{"formula": "Pd2ScSn2Zr", "sg": "#160", "xc": "r2SCAN meta-GGA", "DOS(E_F) [per eV per atom]": 0.47}
{"formula": "Zr2CrFe3", "sg": "P63/mmc", "xc": "r2SCAN meta-GGA", "DOS(E_F) [per eV per atom]": 0.81}
{"formula": "BEu2Os2Si2", "sg": "#12", "xc": "r2SCAN meta-GGA", "DOS(E_F) [per eV per atom]": 0.93}
{"formula": "CaRhSr3", "sg": "#46", "xc": "r2SCAN meta-GGA", "DOS(E_F) [per eV per atom]": 0.58}
{"formula": "Co3Si5Tb2", "sg": "#72", "xc": "r2SCAN meta-GGA", "DOS(E_F) [per eV per atom]": 0.46}
{"formula": "Au9Pd2Pt", "sg": "#123", "xc": "r2SCAN meta-GGA", "DOS(E_F) [per eV per atom]": 0.33}
{"formula": "Mn2Ru3V", "sg": "#123", "xc": "r2SCAN meta-GGA", "DOS(E_F) [per eV per atom]": 0.38}
{"formula": "MnAu7", "sg": "I4/mmm", "xc": "r2SCAN meta-GGA", "DOS(E_F) [per eV per atom]": 0.28}
{"formula": "Mg5ZrRh6", "sg": "Cmmm", "xc": "r2SCAN meta-GGA", "DOS(E_F) [per eV per atom]": 0.39}
{"formula": "Cs2KThAt6", "sg": "P4/mmm", "xc": "r²SCAN+rVV10", "DOS(E_F) [per eV per atom]": 0.55}
{"formula": "MoRh5Pt2", "sg": "Pbam", "xc": "r2SCAN meta-GGA", "DOS(E_F) [per eV per atom]": 1.03}
{"formula": "Au2EuLa", "sg": "#11", "xc": "r2SCAN meta-GGA", "DOS(E_F) [per eV per atom]": 0.80}
{"formula": "Ag3AlBa4", "sg": "#25", "xc": "r2SCAN meta-GGA", "DOS(E_F) [per eV per atom]": 0.66}
{"formula": "FeTi5Zn4", "sg": "#123", "xc": "r2SCAN meta-GGA", "DOS(E_F) [per eV per atom]": 0.38}
{"formula": "cubic O3Re", "sg": "#221", "xc": "r2SCAN meta-GGA", "DOS(E_F) [per eV per atom]": 0.21}
{"formula": "AlAu2Ta", "sg": "#99", "xc": "r2SCAN meta-GGA", "DOS(E_F) [per eV per atom]": 0.25}